Calculations on AgY2C in R-3m with mBEEF yield a formation energy of -0.4 eV per atom. Calculations on K3TaS4 in I-43m with PBEsol yield a lowest optical phonon at the zone centre (negative if imaginary) of 51.07 cm⁻¹, a mean electronic relative permittivity of 3.921, a long-wavelength refractive index (mean over directions) of 1.980 and a birefringence (extraordinary less ordinary index) of 0.000. With HSE06, we obtain for Si5CGe4 in R3m (-2% uniaxial strain along [0001]) a volume of 19 Å³ per atom. Calculations on AlMnW in I4mm with MACE-MPA-0 (machine-learned potential) yield a formation energy of -0.2 eV per atom. With r2SCAN, we obtain for Ca2SrSe3 in Immm a mean electronic relative permittivity of 4.949 and a long-wavelength refractive index (mean over directions) of 2.225. With TASK, we obtain for SnRbCsBrCl3I2 in C2 a calculated band gap of 2.4 eV. With PBEsol, we obtain for AlGaS5 in I-4 (remark: doubtful) a hole mass (harmonic mean over directions) of 0.770 m_e. Calculations on Ga2PtSrSi in I4mm with PBEsol yield an elastic constant C33 of 146.3 GPa, an elastic constant C44 of 39.11 GPa, a Drude plasma energy (mean over directions) of 5.354 eV, a Drude plasma energy (in the basal plane) of 5.405 eV, a Drude plasma energy (along c) of 5.250 eV and a resistivity times mean free path, ρλ (mean over directions) of 12.85 10⁻¹⁶ Ω m². Calculations on AlRuW in P3_112 with r2SCAN yield a volume of 15 Å³ per atom. Calculations on CuRuMo2 in Fm-3m with LDA (remark: without LO-TO splitting) yield a highest zone-center phonon of 188 cm⁻¹. Calculations on AgPd2Lu in C2/m with vdW-DF2 yield a calculated band gap of 0.0 eV. Calculations on Cd2SrTeO6 in R-3 with QSGW yield a calculated band gap of 4.5 eV. With PBEsol, we obtain for BaCu2VS4 in I222 a magnetic moment of 0.1 μB per atom. Calculations on SnSi5 in I-4m2 with rMGGAC yield a calculated smallest direct gap of 0.804 eV. With SevenNet-0 (machine-learned potential), we obtain for Ag2La3In in P4/mmm (remark: without LO-TO splitting) a highest zone-center phonon of 85 cm⁻¹. Calculations on LaTeF in P-6m2 with r2SCAN+D3(BJ) yield a formation energy of -3.1 eV per atom. Calculations on AlV5 in P4/mmm with PBEsol yield an elastic constant C33 of 251.8 GPa, an elastic constant C44 of 19.94 GPa, a Poisson's ratio (Hill average) of 0.386, a longitudinal speed of sound in a polycrystal of 6.306 km/s, a transverse speed of sound in a polycrystal of 2.714 km/s and an elastic Debye temperature of 385.1 K. Calculations on Li2InAlS4 in I-42m with r2SCAN yield a formation energy of -1.3 eV per atom. Calculations on Ti4NiZn in P4/mmm with LDA (remark: doubtful: it includes the strain energy of another functional's geometry) yield a formation energy of -0.2 eV per atom. With r2SCAN, we obtain for Ti2S in P-3m1 an elastic constant C13 of 98.62 GPa, an elastic constant C33 of 223.8 GPa, an elastic constant C44 of 76.31 GPa, a Poisson's ratio (Hill average) of 0.303, a longitudinal speed of sound in a polycrystal of 6.962 km/s and a transverse speed of sound in a polycrystal of 3.699 km/s. Calculations on ordered Sr0.5Ca0.5N6 in F222 with PBEsol yield a mean electronic relative permittivity of 3.128 and a long-wavelength refractive index (mean over directions) of 1.768. Calculations on B1 barium telluride (at a pressure of 2 GPa) with GW (G₀W₀@PBE) yield a calculated band gap of 2.3 eV. Calculations on ZnBeSeTe in Pmm2 (uniaxially strained by +1% along [001]) with PBEsol on HSE06 bands with spin–orbit coupling yield an electron mobility at 300 K (mean over directions) of 367.1 cm²/(V s), an electron mobility at 300 K (along the stress) of 355.5 cm²/(V s), an electron mobility at 300 K (across the stress, on average) of 372.9 cm²/(V s), a hole mobility at 300 K (mean over directions) of 194.2 cm²/(V s), a hole mobility at 300 K (along the stress) of 144.1 cm²/(V s) and a hole mobility at 300 K (across the stress, on average) of 219.3 cm²/(V s). Calculations on YHBrI in P6_3mc (uniaxially strained by -1% along [0001]) with HSE06+D3 yield a lattice constant a of 3.900 Å, a lattice constant c of 14.94 Å, a density of 5.008 g/cm³, a mean distance to the nearest neighbour of 2.625 Å, a shortest distance from Y to its first shell of neighbours of 2.252 Å and a longest distance from Y to its first shell of neighbours of 2.252 Å. With MACE-MPA-0 (machine-learned potential), we obtain for KCsS in P63/mmc a formation energy of -0.9 eV per atom. With MACE-MPA-0 (machine-learned potential), we obtain for MoK2OBr5 in I4mm (remark: doubtful: it relaxed to a cell whose proportions differ from the given one's by over 8%; without LO-TO splitting) a highest zone-center phonon of 856 cm⁻¹. Calculations on CoZnTi4N2 in Amm2 (+2.4% equibiaxial strain in (010), other strain components zero) with PBEsol (remark: without LO-TO splitting) yield a highest zone-center phonon of 618 cm⁻¹. With HSE06, we obtain for Pd6InCd2MgSi2 in R3m a volume of 16 Å³ per atom. With M06, we obtain for Bi3O4Br in P4/mmm a calculated band gap of 2.7 eV. With MACE-MPA-0 (machine-learned potential), we obtain for Au3Ba2 in R-3m (remark: without LO-TO splitting) a highest zone-center phonon of 104 cm⁻¹. Calculations on PbSrS2 in R-3m with HSE06 yield a calculated smallest direct gap of 2.478 eV. With PBEsol, we obtain for MoHfSi2C4 in P3m1 a volume of 12 Å³ per atom.